Calculated properties

Compound, Space group, Theory, Remark, Result
C₁₆H₁₂FNO₃, P-1, DFT-HSE06, -, computed minimum direct band gap 3.51 eV; computed SOC-corrected band gap 3.42 eV
Ba₅SiO₄Br₆, C2/c, DFT-HSE06, -, computed minimum direct band gap 5.79 eV; computed SOC-corrected band gap 5.75 eV
NaHoGeO₄, Pnma, DFT-HSE06, 4f levels left out, computed minimum direct band gap 5.65 eV
KTmCdBr₆, P-31c, DFT-HSE06, 4f levels left out, computed minimum direct band gap 4.73 eV
LiTl2PbBr5, Cmc21, r2SCAN+rVV10, -, computed minimum direct band gap 2.64 eV; computed SOC-corrected band gap 2.21 eV
Ce₄PaO₁₀, I4/m, DFT-HSE06, -, computed minimum direct band gap 0.25 eV
AgVTeO₆, P-31c, DFT-HSE06, -, computed minimum direct band gap 1.37 eV; computed SOC-corrected band gap 1.08 eV; computed SOC-corrected minimum direct gap 1.33 eV
Ra₃GaN₃, P6₃/m, DFT-HSE06, -, computed minimum direct band gap 0.57 eV; computed SOC-corrected band gap 0.47 eV; computed SOC-corrected minimum direct gap 0.57 eV
La₆WO₁₂, R-3, DFT-HSE06, -, computed minimum direct band gap 4.63 eV; computed SOC-corrected band gap 4.49 eV; computed SOC-corrected minimum direct gap 4.52 eV
SrCuRuO6, C2, DFT-r2SCAN, -, computed minimum direct band gap 0.07 eV
Li₂SrCeF₈, I-4, DFT-r2SCAN, -, computed minimum direct band gap 3.03 eV
Li₂YPuS₄, P2/m, DFT-HSE06, -, computed minimum direct band gap 1.82 eV
NaMgRhH₆, F-43m, DFT-HSE06, -, computed minimum direct band gap 5.02 eV; computed SOC-corrected band gap 3.99 eV
C₃₀H₂₈O₄S₄, P-1, DFT-HSE06, -, computed minimum direct band gap 3.94 eV; computed SOC-corrected band gap 3.91 eV
MgTiIrAl, F-43m, GW (G₀W₀@r2SCAN), -, computed minimum direct band gap 1.54 eV; quasiparticle weight at the valence band maximum 0.74; QP renormalization factor Z_CBM 0.70; computed SOC-corrected band gap 1.22 eV; computed SOC-corrected minimum direct gap 1.47 eV
CsBaNbSe₄, P2₁/m, DFT-HSE06, -, computed minimum direct band gap 2.65 eV; computed SOC-corrected band gap 2.52 eV
Ca2ThSi8O20, I422, DFT-HSE06, -, computed minimum direct band gap 6.79 eV; computed SOC-corrected band gap 6.78 eV; computed SOC-corrected minimum direct gap 6.78 eV
normal spinel Mg₂TiO₄, -, DFT-HSE06, -, computed minimum direct band gap 6.30 eV; computed SOC-corrected band gap 6.30 eV
SrMg3Cl8, R-3m, DFT-HSE06, -, computed minimum direct band gap 6.49 eV; computed SOC-corrected band gap 6.45 eV
C₇H₈N₄S, P2₁, r2SCAN+rVV10, -, computed minimum direct band gap 2.92 eV
Bi₂WO₆, P4₂/mnm, DFT-HSE06, -, computed minimum direct band gap 2.73 eV; computed SOC-corrected band gap 2.02 eV; computed SOC-corrected minimum direct gap 2.34 eV
CsHgBr2F, P21/m, r2SCAN+rVV10, -, computed minimum direct band gap 2.43 eV; computed SOC-corrected band gap 2.39 eV
ordered Ca₃Sb₁.₅P₀.₅, P2₁/c, DFT-HSE06, -, computed minimum direct band gap 1.51 eV; computed SOC-corrected band gap 1.44 eV; computed SOC-corrected minimum direct gap 1.44 eV
PoCl, C2/m, DFT-HSE06, -, computed minimum direct band gap 1.02 eV; computed SOC-corrected band gap 0.79 eV; computed SOC-corrected minimum direct gap 0.79 eV
RbSr2RuO5, Immm, DFT-HSE06, -, computed minimum direct band gap 2.83 eV
YbICl₂, C2/m, DFT-HSE06, -, computed minimum direct band gap 1.01 eV
LiMgHgBi, F-43m, DFT-HSE06, -, computed minimum direct band gap 0.14 eV; computed SOC-corrected band gap 0.00 eV
Ba₄InTaO₈, Cmmm, DFT-HSE06, -, computed minimum direct band gap 4.99 eV; computed SOC-corrected band gap 4.86 eV; computed SOC-corrected minimum direct gap 4.99 eV
TaNbS4, Pm, r2SCAN+rVV10, -, computed minimum direct band gap 0.27 eV; computed SOC-corrected band gap 0.08 eV
Cu₂Te₂O₅Br₂, P-4, DFT-HSE06, -, computed minimum direct band gap 2.86 eV; computed SOC-corrected band gap 2.79 eV
Cs₄NiAs₂, R-3m, DFT-HSE06, -, computed minimum direct band gap 1.80 eV
Ga₂PoSe₂, I4₁md, DFT-HSE06, -, computed minimum direct band gap 2.26 eV; computed SOC-corrected band gap 1.71 eV; computed SOC-corrected minimum direct gap 1.75 eV